Within HSE06-D3(BJ)//r2SCAN+rVV10, the reaction Al* + 3 F* + PMe3(g) → Al vacancy + AlF3(PMe3)(g) at a top Al atom (originally bonded to 5 F) on glassy AlF3 (surface area of 1.39 nm² per cell) (remark: not checked against measurements; one site of one small amorphous model) is found to have a net reaction energy per atom removed of 2.26 eV.
The etch reaction 1/2 Al2O3(s) + 3 Hhfac(g) → Al(hfac)3(g) + 1.5 H2O(g) of periodic bulk crystal of Al2O3 (R-3c) was studied in HSE06-D3(BJ)//r2SCAN+rVV10 (remark: only r2SCAN+rVV10 has a lab check's verdict), where its net reaction energy per atom removed equals -0.35 eV.
The reaction Hf* + 4 F* + 4 Al(CH3)3(g) → Hf vacancy + Hf(CH3)4(g) + 4 AlF(CH3)2(g) at a top Hf atom (originally bonded to 6 F) on HfF4(100) surface (surface area of 1.52 nm² per cell) was studied in RPBE//r2SCAN+rVV10 (remark: r2SCAN+rVV10 missed its lab check on which materials etch), where its net reaction energy per atom removed equals 2.12 eV.
Within RPBE//r2SCAN+rVV10, the etch reaction ZrF4(s) + 3 H(Me2amd)(g) → ZrF(Me2amd)3(g) + 3 HF(g) (Me2amd = N,N'-dimethylacetamidinate) of periodic bulk crystal of ZrF4 (C2/c) (remark: only r2SCAN+rVV10 has a lab check's verdict) is found to have a net reaction energy per atom removed of 2.98 eV.
The reaction Hf* + 4 Cl* + 4 HNMe2(g) → Hf vacancy + Hf(NMe2)4(g) + 4 HCl(g) at a top Hf atom (originally bonded to 4 O and 3 Cl) on chlorinated m-HfO2(-111) with 9.2 Cl/nm² (surface area of 1.31 nm² per cell) was studied in r2SCAN+rVV10 (remark: this method missed its lab check on which materials etch; includes the strain of a crowded layer; may include a rearrangement of the surface), where its net reaction energy per atom removed equals 5.53 eV.